Calculated properties

| Formula | Case | Functional | Remark | Gibbs energy change under standard-state conditions at 25 °C [kJ mol⁻¹] |
|---|---|---|---|---|
| aqueous conversion of [WO(C4H4O5)(OH)2] (octahedral, singlet, ligand bound by 1 alcohol O and 2 carboxyl O, protonated at carboxyl O) to [WO(C4H4O5)(OH)2(H2O)] (octahedral, singlet, ligand bound by 1 alcohol O and 1 carboxyl O, protonated at carboxyl O) | balanced by liquid water; ligand, in any protonation state: L-malate | ωB97M-V/SMD//B3LYP-D4 with 12 explicit outer waters and a learned potential's vibrations | not checked against measurements; unsure by about 10 kJ/mol | 20.0 |
| aqueous conversion of [Au(C2H3N3)(H2O)3]³⁺ (square planar, singlet, ligand bound by 1 ring N, protonated at ring N) to [Au(C2H4N3)(OH)(H2O)2]³⁺ (square planar, singlet, ligand bound by 1 ring N, protonated at ring N ×2) | balanced by liquid water; ligand, in any protonation state: 1,2,4-triazole | ωB97M-V/SMD//B3LYP-D4 with no outer waters | not checked against measurements | -6.8 |
| aqueous conversion of [Ta(C6H6O7)(OH)3(H2O)] (distorted octahedral, singlet, ligand bound by 1 alcohol O and 1 carboxyl O, protonated at carboxyl O ×2) to [Ta(C6H6O7)(OH)3] (octahedral, singlet, ligand bound by 1 alcohol O and 2 carboxyl O, protonated at carboxyl O ×2) | balanced by liquid water; ligand, in any protonation state: citrate | ωB97M-V/SMD//B3LYP-D4 with no outer waters | not checked against measurements | -2.1 |
| aqueous conversion of [Cu(C7H4O3)(H2O)4] (octahedral, doublet, ligand bound by 1 carboxyl O and 1 phenolic O) to [Cu(C7H4O3)(H2O)2] (square planar, doublet, ligand bound by 1 carboxyl O and 1 phenolic O) | balanced by liquid water; ligand, in any protonation state: salicylate | r2SCAN-D4/SMD//B3LYP-D4 with no outer waters | not checked against measurements | -0.8 |
| aqueous conversion of [La(C3H2O4)(H2O)8]⁺ (capped square antiprismatic, singlet, ligand bound by 1 carboxyl O) to [La(C3H2O4)(H2O)7]⁺ (square antiprismatic, singlet, ligand bound by 1 carboxyl O) | balanced by liquid water; ligand, in any protonation state: malonate | LC-ωPBE-D3(BJ)/SMD//B3LYP-D4 with no outer waters | not checked against measurements | -9.5 |
| aqueous conversion of [Ge(C6H6O7)(OH)2(H2O)] (trigonal bipyramidal, singlet, ligand bound by 1 alcohol O and 1 carboxyl O, protonated at carboxyl O ×2) to [Ge(C6H7O7)(OH)3] (tetrahedral, singlet, ligand bound by 1 alcohol O, protonated at carboxyl O ×3) | balanced by liquid water; ligand, in any protonation state: citrate | PBE0-D3(BJ)/SMD//B3LYP-D4 with no outer waters | not checked against measurements | 7.4 |
| aqueous conversion of [Fe(C2H3O3)(H2O)4]²⁺ (octahedral, sextet, ligand bound by 1 alcohol O and 1 carboxyl O, protonated at carboxyl O) to [Fe(C2H3O3)(H2O)5]²⁺ (octahedral, sextet, ligand bound by 1 alcohol O, protonated at carboxyl O) | balanced by liquid water; ligand, in any protonation state: glycolate | ωB97M-V/SMD//B3LYP-D4 with no outer waters | not checked against measurements | 11.5 |
| the aqueous conversion of [Ce(OH)(H2O)7]²⁺ (dodecahedral, doublet) to [Ce(OH)(H2O)6]²⁺ (pentagonal bipyramidal, doublet) | balanced by liquid water | LC-ωPBE-D3(BJ)/SMD//B3LYP-D4 with no outer waters | not checked against measurements | -4.9 |